compound  case  method  remark  result
diamond cubic elemental silicon  aluminum-lithium pair (Al_Si–Li_i), charge 0, atom: Li with 1 Al at 2.44 Å and 9 Si at 2.48 to 2.78 Å, part of the defect  HSE06 ΔSCF on r²SCAN geometries  such values missed their lab check, which had only other elements; one k-point can split like atoms by about 0.3 eV  core-level Li 1s binding-energy shift (relative to interstitial Li at charge +1) -0.52 eV
zincite (zinc monoxide)  sulfur-lithium pair (S_O–Li_i), charge +1, atom: Li with 3 O at 1.93 to 1.94 Å, 6 Zn at 2.42 to 2.50 Å and 1 S at 2.57 Å, part of the defect  HSE06 ΔSCF on r²SCAN geometries  such values missed their lab check, which had only other elements  core-level Li 1s binding-energy shift (relative to Li on Zn's site at charge -1) 2.60 eV